| Formula | Space group | System | Functional | Remark | Result |
|---|---|---|---|---|---|
| monoclinic ZrVP$_2$O$_8$ | No. 12 | - | r²SCAN + spin-orbit coupling | - | local orbital moment on V with [−0.22 1 −0.17] as the spin quantisation axis -0.029 μ_B; local orbital moment on V with [0.35 0.42 1] as the spin quantisation axis -0.028 μ_B |
| trigonal VCuRb$_2$Br$_6$ | No. 164 | - | r²SCAN | - | Curie temperature T$_C$ 20 K; magnetic transition temperature (MFA) 28 K; Weiss temperature 28 K |
| Ca6NiAs2 | P-62m | - | r²SCAN+rVV10 | - | plasma energy 1.27 eV; r.m.s. Fermi speed 2.22 ×10⁵ m/s; interconnect figure of merit ρλ 82.9 ×10⁻¹⁶ Ω m²; lowest free-carrier plasma energy 0.34 eV; highest plasma frequency ω$_p$ in any direction 2.15 eV; ρ × λ (best axis) 30.6 ×10⁻¹⁶ Ω m² |
| cubic Y$_2$O$_3$ | - | carbon incorporated on the yttrium sublattice (C$_{Y}$), site 24d at 0.28 0 0.25 | r²SCAN with HSE06 band edges | - | E(+/-) - E$_{VBM}$ 3.60 eV; E$_{CBM}$ - E(+/-) 2.05 eV; E(-/2-) - E$_{VBM}$ 5.09 eV; E$_{CBM}$ - E(-/2-) 0.57 eV; E(2-/3-) - E$_{VBM}$ 5.14 eV; E$_{CBM}$ - E(2-/3-) 0.51 eV |
| Y$_3$Si$_5$ deposited on AlGaN$_2$(0001) | - | - | r²SCAN with HSE06 band edges | this method failed its lab check | E$_c$ − E$_F$ at the interface 0.79 eV |
| film of HfO$_2$(101) (P4$_2$/nmc) on BiPO$_4$(10$\bar{1}$0) (P3$_1$21) | - | - | r²SCAN+rVV10 | - | work of separation 1.52 J/m2; interface dipole -0.53 eV |
| orthorhombic SnAuYTe$_3$ | No. 63 | Mössbauer hyperfine parameters of 197Au | r²SCAN+rVV10 | - | Au quadrupole splitting 0.52 mm/s; principal component of the electric field gradient at the gold site 4.80 ×10²¹ V/m²; EFG asymmetry (Au) 0.43 |
| trigonal CdO | No. 156 | electrons as charge carriers | r²SCAN + spin-orbit coupling | The undoped crystal's own electrons and holes change the coefficient by 10 μV/K or more up to 10¹⁸ per cm³ at 300 K, up to 10¹⁸ at 600 K and up to 10¹⁹ at 900 K, and the second set's often at heavier doping and lower temperature too. Those values hang on the gap, and on giving electrons and holes the same relaxation time. r2SCAN usually makes a gap too narrow. HSE06 gives these bands a gap of 1.04 eV | maximum PF/τ at 900 K 5.4 ×10¹⁰ W/(m K² s) |